We ran ωB97M-V without VV10//ωB97X-D3(BJ) on gaseous RhF5 (name: rhodium pentafluoride) and found that its dipole moment is 1.05 D.

When wurtzite AlN co-doped with Ca (12.5% of cation sites) and Zr (12.5% of cation sites) (fully relaxed, single Al₃₆Ca₆Zr₆N₄₈ SQS) is calculated with r²SCAN (remark: the same calculation in r2SCAN+rVV10 missed its lab check), the electromechanical coupling kt² is 12.3 %.

We ran PBE0-D3(BJ)//ωB97X-D3(BJ) on gaseous RuOI (name: iodooxoruthenium) (remark: not checked against measurements; a ground state's spin is unsure) and found that its adiabatic ionization energy is 8.96 eV and its adiabatic electron affinity is 2.55 eV.

When a capacitor stack at 0 V (film: wurtzite AlN (0001), both electrodes: B-terminated ZrB₂ (0001)) (ferroelectric thickness 8 cation layers, mismatch strain applied to AlB₂-type ZrB₂, abrupt junctions, one domain, layer 1 next to the electrode that P points away from) is calculated with r2SCAN+rVV10 (remark: not checked against measurements), the density of states at the Fermi level in cation plane 7 is 0.00059 per eV per cation and the density of states at the Fermi level in cation plane 8 is 0.0049 per eV per cation.

We ran r2SCAN+rVV10 on the tetragonal (P42/nmc) phase of Hf₀.₅Zr₀.₅O₂ doped with Y on 12.5% of cation sites, with 3.12% of the O sites vacant for charge compensation (epitaxial constraint: polar phase (001), biaxial strain -2%, orientation of lowest energy for this phase, 1 SQS, Hf₁₄Zr₁₄Y₄O₆₂) and found that its effective coordination number of O is 3.5 and its mean bond length of O is 2.156 Å.

We ran ωB97M-V//ωB97X-D3(BJ) on the gas-phase dissociation BMe2(OH2)⁺ → BMe2 + H2O⁺ (remark: not checked against measurements) and found that its dissociation energy at 0 K is 8.18 eV.

We ran scalar-relativistic r2SCAN on a two-atom system of uncharged Zn and Au in free space (state: lowest found, energy reference: free atoms) (remark: not checked against measurements) and found that its interaction energy (0.8 Å apart) is 484.5 eV, its interaction energy (0.9 Å apart) is 296.5 eV, its interaction energy (1 Å apart) is 186.1 eV, its interaction energy (1.1 Å apart) is 118.4 eV, its interaction energy (1.2 Å apart) is 75.08 eV and its interaction energy (1.3 Å apart) is 47.21 eV.

We ran PBEsol on HSE06 geometries on the zinc-copper pair (Zn_Si–Cuᵢ) in Si (charge 0, spin 1/2, about Cs symmetry, nucleus: Si with 3 Si at 2.34 to 2.36 Å, 1 Cu at 2.53 Å and 1 Zn at 2.55 Å, with the most spin, mean of 2 alike) (remark: the isotropic part lacks core polarization) and found that its isotropic ²⁹Si hyperfine coupling a is -41.9 MHz and its axial ²⁹Si hyperfine coupling b (A∥ = a + 2b) is -14.3 MHz.